First-principles data

crystal	symmetry	system	theory	result
fluorite-type cobalt disilicide	Fm3̄m	(110) face, 3.8 Å film	DFT (PBEsol)	mean distance to the nearest neighbour 2.267 Å; distance between the film's outermost nuclei 2.024 Å; shortest distance between two atoms 2.267 Å
Zn₅CdSe₃Te₃	P31m	-	Stillinger-Weber (force field)	shear modulus (Hill average) 29.88 GPa; Young's modulus (Hill average) 78.22 GPa; highest zone-centre vibration of the computed cell 309.9 cm⁻¹; energy of mixing from Cd2SeTe and Zn2SeTe in the P3m1 structure -9.686 meV/atom